Calculated properties

When O1 S1 Zn2 (space group P-4m2) is calculated with DFT-PBE, the mean atomic volume is 15.9 Å^3/atom. We ran PET-MAD-S 1.6 (machine-learned potential) on Si1 Zr3 (space group P4_2/n) and found that its mean atomic volume is 20.9 Å^3/atom.